DFT results

At the rev-vdW-DF2 level, the reaction Ru(hfac)2* + H* → Ru(hfac)* + Hhfac* on Ru(0001) (Hhfac: hexafluoroacetylacetone (enol), hfac: hexafluoroacetylacetonate) (remark: this method puts whole depositions too far uphill) shows a ΔE of reaction with adsorbates at infinite separation of 0.87 eV.
According to rev-vdW-DF2, cleavage of hydrogen from surface-bound HCHO, with HCO and H both staying adsorbed, on C54-TiSi2(111) terminated by silicon has a TS C···H distance (bond cleavage) of 1.71 Å, an imaginary frequency of the transition state (magnitude, rigid slab) of 889 1/cm, a net adsorbate charge at the transition state from Bader analysis of -1.75 e and a zero-point energy contribution to the forward activation barrier of -0.16 eV.
According to RPBE//rev-vdW-DF2, SiClF2(a) → SiF2(a) + Cl(a) on CoSi2(110)-Co/Si (remark: not checked against measurements) has a ΔE of reaction with adsorbates at infinite separation of 0.16 eV.
At the r²SCAN with HSE06 band edges + a polaron self-interaction correction level, Sb replacing Si (Sb_Si) in silicon carbodiimide nitride in #41 (remark: may be too deep; the host's gap may be too narrow; this method missed its lab check) shows a (0/-) thermodynamic transition level above the valence band edge of 2.39 eV and a (0/-) thermodynamic transition level below the conduction band edge of 3.38 eV.
At the DD-PBE0 on HSE06 geometries level, a N–vacancy defect pair (N_O–V_In) in IGZO in #10 (ordered Ga/Zn rows, net charge 0, S = 1 state, defect pair at the In position (6 O, ⟨d⟩ = 2.19 Å) and the O position (1 Ga + 3 In, ⟨d⟩ = 2.15 Å), symmetry ≈ C1) (remark: such values missed their lab check; not corrected for spin contamination; values under 150 MHz may be the supercell's) shows a spin-spin dipolar zero-field splitting parameter D of 34114 MHz and a magnitude of the zero-field splitting parameter E (spin-spin contribution only) of 111 MHz.
According to r²SCAN+rVV10, Hf0.5Zr0.5O2:(In,Ta) in the polar Pca2₁ phase, on 12.5% and 12.5% of cation sites respectively (cell and ions relaxed to zero stress, single Hf12Zr12In4Ta4O64 SQS cell) has a mean static dielectric constant at fixed strain of 23.4, a static k value along the long a-axis at fixed strain of 20.6, an ε_b at fixed strain (static) of 25.3 and a static relative permittivity ε_r along the polar c-axis at constant strain of 24.4.
At the r²SCAN+rVV10 level, lone indium adatom on suspended monolayer 1H-MoTe2 with one oxygen dopant replacing an Te atom of the upper face (at the highest point of the minimum-energy path through the sheet) shows a height above the mid-plane of the sheet of -2.40 Å, an In Bader charge of 0.51 e, a Hirshfeld atomic spin moment, In of 0.03 Bohr magnetons, a total spin moment of the cell of 1 Bohr magnetons, a shortest In–Te interatomic distance of 2.64 Å and a shortest In–Mo interatomic distance of 2.97 Å.
At the RPBE on r²SCAN geometries level, an Rh atom occupying an Ni site in amorphous Ni50Zr50 (unweighted average over sites) (remark: not checked against measurements; a learned potential made the glass; only 2 sites gave a value) shows a formation energy of the substitutional atom, bulk Rh and Ni references of -0.67 eV.